Simulation summary

| compound | symmetry | method | result |
|---|---|---|---|
| CuBaO2 | Cmcm, No. 63 | DFT (r2SCAN) | valence-band separation Ev1 − Ev2 within the VBM spin channel 0.11 eV |
| GaMnSr2O5 | Ima2, No. 46 | r2SCAN+U | valence-band separation Ev1 − Ev2 within the VBM spin channel 0.29 eV |
| GaCoTlO4 | Imma, No. 74 | r2SCAN+U | valence-band separation Ev1 − Ev2 within the VBM spin channel 0.00 eV |
| Ac3CeRb4O8 | R-3m, No. 166 | r2SCAN+U | valence-band separation Ev1 − Ev2 within the VBM spin channel 2.42 eV; absolute energy difference between the majority- and minority-spin VBMs 2.43 eV |
| AuK2O2 | I4/mmm, No. 139 | DFT (r2SCAN) | valence-band separation Ev1 − Ev2 within the VBM spin channel 0.28 eV |
| Co2ZnCl6 | C2/c, No. 15 | r2SCAN+U+rVV10 | valence-band separation Ev1 − Ev2 within the VBM spin channel 0.03 eV |
| ZnCe6Si2S14 | P3, No. 143 | DFT (r2SCAN) | valence-band separation Ev1 − Ev2 within the VBM spin channel 0.00 eV; absolute energy difference between the majority- and minority-spin VBMs 1.31 eV |
| VPuF6 | P-1, No. 2 | r2SCAN+U | valence-band separation Ev1 − Ev2 within the VBM spin channel 0.08 eV |
| TlCeS2O8 | R-3m, No. 166 | r2SCAN+U | valence-band separation Ev1 − Ev2 within the VBM spin channel 1.93 eV; absolute energy difference between the majority- and minority-spin VBMs 1.96 eV |
| FrTiI3 | C2/m | r2SCAN+U+rVV10 | valence-band separation Ev1 − Ev2 within the VBM spin channel 0.00 eV |
| Fe2NaCl8 | C2/m, No. 12 | r2SCAN+U+rVV10 | valence-band separation Ev1 − Ev2 within the VBM spin channel 0.10 eV |
| VK2As2 | Ibam, No. 72 | r2SCAN+rVV10 | valence-band separation Ev1 − Ev2 within the VBM spin channel 0.10 eV |
| PuPb2TlBr8 | P2/m, No. 10 | r2SCAN+rVV10 | valence-band separation Ev1 − Ev2 within the VBM spin channel 0.11 eV; absolute energy difference between the majority- and minority-spin VBMs 0.78 eV |
| Ag2NiTi2S6 | P-31m | DFT (r2SCAN) | valence-band separation Ev1 − Ev2 within the VBM spin channel 0.00 eV |
| TiKCl3 | P1, No. 1 | r2SCAN+U+rVV10 | valence-band separation Ev1 − Ev2 within the VBM spin channel 0.03 eV |
| CeAg2NaBr6 | R3, No. 146 | r2SCAN+U | valence-band separation Ev1 − Ev2 within the VBM spin channel 0.00 eV; absolute energy difference between the majority- and minority-spin VBMs 0.09 eV |